First-principles data

| formula | case | functional | remark | result |
|---|---|---|---|---|
| SiGe:In (F-43m, N_In = 8.7×10²⁰ cm⁻³, 3.7% of Ge sites) | chemically ordered alloy, periodic neutral impurities, r2SCAN lattice of the undoped host | r2SCAN | the same calculation in HSE06 missed its lab check | SOC-induced change in optical effective mass (undoped host, rigid bands, same hole concentration) 8 % |
| Sb-doped 3C-SiC (F-43m) with 3.12% of the Si sites substituted (1.5×10²¹ cm⁻³) | periodic charge-neutral doping, pristine r2SCAN lattice constants | r2SCAN | the same calculation in HSE06 missed its lab check | [m_opt(SOC) − m_opt(no SOC)]/m_opt(no SOC) for the rigid-band pristine host with the same number of electrons 0.0 % |